Computed values

Q: What does DFT (r2SCAN) give for ordered Sn₀.₅Ge₀.₂₅Si₀.₂₅ (space group P-4m2) (-1.5% (001) biaxial strain)?
A: The energy relative to the unstrained cell is 4.363 meV/atom and the mean in-plane stress, positive in tension is -1.644 GPa.

Q: What does DFT-PBEsol give for BaCF (space group C2/m) (+1.2% biaxial strain in the (001) plane)?
A: The calculated band gap is 3.24 eV.

Q: What does DD-RSH-CAM give for ordered ScSi₀.₅Ge₀.₅S₃ (space group R3)?
A: The calculated band gap is 2.41 eV.

Task: estimate the GW (G0W0@PBE) result for GaAl6P7 (space group R3m).
Answer: calculated band gap 2.03 eV

Q: What does hybrid DFT (HSE06) give for the barium bismuth selenide BaBi₂Se₄ (space group R-3m)?
A: The calculated smallest direct gap is 1.131 eV.

Q: What does PET-OMAD-S (machine-learned potential) give for the cadmium mercury copper telluride CdHg₂Cu₂Te₅ (space group R3m)?
A: The volume is 30.1 Å³ per atom.

Q: What does DFT (LDA) give for the Ni-Zn compound NiZn₃ (space group I4/mmm) (with the lattice vectors of NiAu₃)?
A: The density of states within about 0.2 eV of the Fermi level is 0.411 states/eV per atom, the mean Fermi velocity is 7.532 10⁵ m/s and the largest spin moment on one atom is 0.000 μB.

Task: estimate the PET-OMat-S (machine-learned potential) result for CGe₅Si₂ (space group Cmm2) (at a pressure of 16 GPa).
Answer: lowest optical phonon at the zone centre (negative if imaginary) 70.11 cm⁻¹